| Compound | Space group | Case | Theory | Remark | A_iso(¹²¹Sb) [MHz] | Axial component (A∥ − A_iso)/2 of the antimony-121 hyperfine tensor [MHz] |
|---|---|---|---|---|---|---|
| diamond cubic Si | No. 227 | nearest-neighbor Sb_Si–Se_Si pair, charge 0, spin 1/2, about C3v symmetry, nucleus: Sb with 3 Si at 2.54 to 2.55 Å, part of the defect, 3.94 Å from the atom with the most spin | HSE | probably depends on the cell's size; rough, as it's sensitive to the k-mesh; the isotropic part lacks core polarization | 172 | 1.29 |